1. K2Hg7 (10-10) surface (P-3m1), top layer Hg, then K: r2SCAN surface energy σ 0.26 J/m^2
2. ordered Mg0.5Hg0.5Se (Cm), Hg-site vacancy (V_Hg), site 2a at 0.75 0 0.24: r2SCAN+rVV10 with HSE06 band edges ε(−1/−2) − E_v 0.94 eV, E_c − ε(−1/−2) 0.56 eV